Computed values

gas-phase abstraction Mo(PhEt)2 + H → Mo(cyclo[C(CHCH3)CHCHCHCHCH])(PhEt) + H2, PhEt: ethylbenzene / ωB97X-D3(BJ) / Hirshfeld atomic charge of molybdenum in product 1 0.27 e / r(H-H) for the newly formed bond in product 2 0.76 Å / Mayer bond order (MBO) of the H–H bond formed in the second product 1.00
oxo-transfer reaction MoOCl$_4$ + CO → MoCl$_4$ + CO$_2$ in the gas phase / ωB97X-D3(BJ) / Hirshfeld atomic charge of molybdenum in product 1 0.61 e / r(C–O) for the bond formed in the second product 1.16 Å / Mayer bond order between the newly bonded C and O atoms in the second product 2.11 / q$_{Hirshfeld}$(C) in product 2 0.35 e